{"formula": "TaLiO3", "sg": "R3c", "case": "LiNbO3 structure, sheared on the (0001) plane in the [-1100] direction, all other stresses zero", "xc": "DFT (r2SCAN)", "distance between the Li-O neighbours that the load stretches most (at 0% shear strain) [Å]": 2.034, "distance between the Li-O neighbours that the load stretches most (at 1.4% shear strain) [Å]": 2.048, "distance between the Li-O neighbours that the load stretches most (at 3.5% shear strain) [Å]": 2.072, "distance between the Li-O neighbours that the load stretches most (at 7% shear strain) [Å]": 2.122, "distance between the Li-O neighbours that the load stretches most (at 10.5% shear strain) [Å]": 2.190, "distance between the Li-O neighbours that the load stretches most (at 14% shear strain) [Å]": 2.279}